Hf₂Sn₂TeS₃Se₄, freestanding sheet by WC (remark: doubtful: it includes the strain energy of another functional's geometry) → energy of mixing from HfSnS2Se2 and HfSnTe2Se2 as such sheets -1.752 meV/atom